Computed values

We ran r²SCAN on the (11-20) facet of Ag3InMg2 (#164) (film 4.7 angstroms in thickness) (remark: doubtful) and found that its D(E) averaged from about 0.2 eV below to about 0.2 eV above EF is 0.331 states/eV per atom. We ran r²SCAN+SOC on the (001) facet of InRh4Sn6 (#121) (film 4.8 angstroms in thickness) and found that its D(E) averaged from about 0.2 eV below to about 0.2 eV above EF is 0.502 states/eV per atom. We ran HSE06 on a film, in (010) orientation, of Co2LaZn5 (~7 Å thick, indexed on the ordered crystal's axes, outermost Zn replaced by Ag) and found that its work function φ is 3.91 eV. When the (001) facet of GeO6Ti2 (#136) (film 8.8 angstroms in thickness) is calculated with HISS, the E_vac − E_VBM is 8.10 eV. When the (010) facet of HgTe3Zn2 (#44) (film 6.6 angstroms in thickness) is calculated with MACE-MPA-0 (machine-learned potential), the surface energy per unit area is 0.21 J/m^2. When the (11-20) facet of Pt2ScZn (#194) (film 10.6 angstroms in thickness) is calculated with HSE06, the theoretical band gap is 0.00 eV. We ran MS0 on the neutral S vacancy (site 2 of 2) in S2Ti (#87) (cell size N_atoms = 36) (remark: doubtful: the moment doesn't fit the electron count, so bands are partly filled on this k-mesh) and found that its total magnetic moment per cell is 1.333 Bohr magnetons and its maximum site-projected spin moment is 0.463 Bohr magnetons. When Sc substituting for La in LaZnSbS (R-3m) (1 in 8) is calculated with r²SCAN, the substitution energy is 1.26 eV. We ran r²SCAN on a neutral Se-on-Cu antisite in CuGePSe (R3m) (28-atom cell) and found that its average outward relaxation of the first-neighbor shell around the defect is 0.193 Å and its maximum displacement of a host atom from its unrelaxed position is 0.782 Å. We ran r²SCAN on a Li atom occupying an Au lattice site (next to 10 Au and 2 Sn) in zeta′-Au5Sn (site fraction 1/20) (remark: doubtful: the k-mesh, or the interpolation on it, may be too coarse) and found that its cell parameter a is 5.112 Å and its c is 14.54 Å. When a neutral Cu vacancy (site 1 of 2) in MnAuCu6 (P-6m2) (24-atom cell, from the pure elements) is calculated with HSE06 (remark: not the ground state; doubtful: it includes the strain energy of another functional's geometry), the formation enthalpy is 0.80 eV. We ran HSE06 on Al4PtRu3 (#166) and found that its D(E) averaged from about 0.4 eV below to about 0.4 eV above EF is 0.204 states/eV per atom.